Simulation summary

We ran r²SCAN on Ni4In3Sn2Sb [P3m1] (-1.2% biaxial strain in the (0001) plane) and found that its out-of-plane strain normal to (0001) is 1.231 %.